r2SCANh gives Cs6MgTl6Sn6 (space group R-3) a calculated least direct gap of 1.50 eV, a calculated band gap with spin-orbit coupling of 1.32 eV, a density of 5.79 g/cm³ and an energy above competing phases of 16 meV/atom.
r2SCAN+U gives La$_2$Cu$_2$Tc$_3$O$_{10}$ (space group #14) a magnetisation of 0.00 T, a size of the spin polarisation at Fermi level of 0.00 % and a lead of parallel spins over the best other order of -136 meV per magnetic atom.
HSE06 gives KFeO$_2$ (space group #159) a calculated least direct gap of 3.65 eV.
r2SCAN gives Ba2ReO3N (space group Immm) a shear modulus of 68 GPa and a Young's modulus of 175 GPa.